Calculated properties

* Rb4Br3F in Pm-3m: PET-OMAD-S (machine-learned potential) elastic Debye temperature θD 156.0 K
* NiSn2 in P-3m1: DFT (PBEsol) elastic Debye temperature θD 221.2 K
* MgCd2Te3 in I-4m2: DFT (PBEsol) elastic Debye temperature θD 165.5 K
* wurtzite BP: DFT (LDA) elastic Debye temperature θD 1079 K [experiment: BP (F-43m): Debye temperature 985 K]